Computed values

Formula  Space group  Case  Theory  Volume change at 14.2% tensile strain [%]  Volume change at 15% tensile strain [%]  Volume change at 16.2% tensile strain [%]  Volume change at 17.5% tensile strain [%]
W  Im-3m  ordered alloy with arsenic at a site fraction x = 1/16 on the tungsten sublattice, neutral W15As cell of symmetry Pm-3m, in tension along [100], other stresses relaxed  DFT (r2SCAN)  4.1  4.2  4.2  4.2